| formula | space group | theory | lowest optical-branch frequency at the BZ center (negative for an imaginary mode) [cm^-1] |
|---|---|---|---|
| CaLiScIn | F-43m | BEEF-vdW | 77.36 |